According to r2SCAN+rVV10, MoCl5 adsorbed on pristine TiC(100) (1.21 nm² cell) has a shortest distance from the molecule's Mo to the surface's C of 2.03 Å, a shortest distance from the molecule's Cl to the surface's Ti of 2.45 Å, an elongation of the molecule's most stretched Mo-Cl bond on adsorption of 8 % and a net Bader charge of the adsorbed molecule of -0.96 e.